First-principles data

organosilicate glass (SiCOH) with CH3/Si = 2/3 (Si27C18O45H54 model), reaction Si-CH3 + HF → Si-F + CH4 of one molecule with one Si-CH3 bond, at one 1.83 Å bond picked for a low transition state, with the attacked Si bonded to 3 O and 1 C, and the leaving C to 3 H and 1 Si at angles of 110°, 111° and 113° to the bond, with the molecule beside it, before it reacts by r2SCAN+rVV10 (remark: the glass is a bond-switching model) => attacked-Si Bader charge 3.15 e, QTAIM charge of the leaving C atom -0.76 e, net Bader charge on the reacting molecule's F -0.80 e, net Bader charge on the transferring H 0.75 e
the reaction MoCp2Cl2* + B* → MoCp2Cl* + BCl* on Mo(110) by RPBE//rev-vdW-DF2 (remark: this method puts whole depositions too far uphill) => energy of reaction with all species adsorbed separately -2.11 eV
wurtzite GaN (#186), Na on the Ga site (NaGa), charge -2, no free-carrier scattering, 1e20 defects/cm³, averaged over directions by r2SCAN + T-matrix and Boltzmann transport (remark: this method missed its lab check on dopants that give free carriers; the defect's scattering is probably a little low) => κ_L (300 K, boundary MFP 20 nm) 17.5 W m-1 K-1, κ_L (300 K, boundary MFP 100 nm) 40.9 W m-1 K-1, κ_L (300 K, boundary MFP 1000 nm) 78.4 W m-1 K-1
Ta(110)-supported Ir2 cluster, lowest form found, unreacted with the surface by PBEsol (remark: the same calculation in r2SCAN+rVV10 missed its lab check) => binding energy per atom relative to isolated adatoms (positive = bound) -0.14 eV, E_(N−1) + E_1 − E_N (adsorbed clusters and isolated adatom) -0.28 eV, formation energy per atom relative to the bulk metal -0.43 eV, average binding energy per atom of the supported cluster, free-atom reference (positive = bound) 8.81 eV
isolated system of one neutral oxygen atom and one neutral antimony atom, lowest electronic state found, relative to the separate atoms by scalar-relativistic PBE0 (remark: not checked against measurements) => V(r = 0.2 Å) 7599.2 eV, V(r = 0.25 Å) 4688.4 eV, V(r = 0.3 Å) 3078.7 eV, V(r = 0.35 Å) 2139.0 eV, V(r = 0.4 Å) 1544.9 eV, V(r = 0.45 Å) 1131.0 eV
MoO2Cl adsorbed on the Mo/N-terminated (001) surface of β-Mo2N by detailed balance with unit sticking on optB88-vdW//rev-vdW-DF2 (remark: the same calculation in rev-vdW-DF2 missed its lab check on binding energies) => log10 of the thermal desorption rate constant k_des in s⁻¹ at 200 °C -37.5, log10 of the thermal desorption rate constant k_des in s⁻¹ at 300 °C -27.7, log10 of the thermal desorption rate constant k_des in s⁻¹ at 400 °C -20.8
gas-phase insertion pathway from SnCl4 + SiF2 to Sn(SiClF2)Cl3 by PBE0-D3(BJ)//ωB97X-D3(BJ) (remark: the same calculation in ωB97M-V missed its lab check on activation energies) => activation enthalpy at 298 K relative to the separated reactants on the singlet surface -5.6 kJ/mol
single K atom on free-standing monolayer 1H-MoS2 with a single Mo vacancy, where it lands by r2SCAN+rVV10 (remark: this method missed its lab check) => perpendicular distance from the mid-plane of the sheet 3.91 Å
gaseous SeCl(OMe), name: chloro(methoxo)selenium by PBE0-D3(BJ)//ωB97X-D3(BJ) (remark: not checked against measurements) => VIE 8.91 eV, adiabatic ionization potential 8.58 eV, VEA 0.19 eV, adiabatic electron affinity 1.72 eV, anion vertical electron detachment energy (VEDE) 3.36 eV
a Si dangling bond (backed by two Si and one Ge) with added Cl near the interface of HfO2/SiO2 on Si0.75Ge0.25(001) strained to Si, 0.5 Å into the Si0.75Ge0.25 from interface 1, the upper (001) face of Si0.75Ge0.25 against SiO2 by r2SCAN (remark: one site in one model; the site was built around H, so may be tight; a lower structure may be missing; not checked against measurements) => E_pass (vs. Cl2 molecules, E_F at Si0.75Ge0.25 midgap, exothermic if negative) -2.86 eV, passivation reaction energy (negative if exothermic) from HCl, releasing 1/2 H2 (Fermi level at mid-gap of Si0.75Ge0.25) -1.89 eV
amorphous SiO2 with 4.1 OH per nm², reaction O-[C3H9Si]* + SiH(NMe2)3 → O-SiH(NMe2)2* + [C3H9Si]NMe2 (SiH(NMe2)3 = tris(dimethylamino)silane) at a full inhibitor layer of (dimethylamino)trimethylsilane (bound by SiMe3(NMe2) + H* → SiC3H9* + C2H7N; 2.8 per nm²), less one molecule per cell,, 1.45 nm² cell, gas at 10 Pa by transition-state theory on r2SCAN+rVV10 (remark: not checked against measurements; one patch of a glass that a learned potential made; the slab has a lower form; with estimated vibrations) => log10(net TOF / s⁻¹) at 150 °C, without competing reactions -24.0, log10(net TOF / s⁻¹) at 250 °C, without competing reactions -20.0, log10(net TOF / s⁻¹) at 350 °C, without competing reactions -17.2
dissociative ionization of gaseous CrI by electron impact to give Cr + I⁺ + 2 e⁻ by CCSD(T)//ωB97X-D3(BJ) (remark: not checked against measurements; includes a large, rough spin-orbit shift) => thermodynamic threshold energy at 0 K 12.90 eV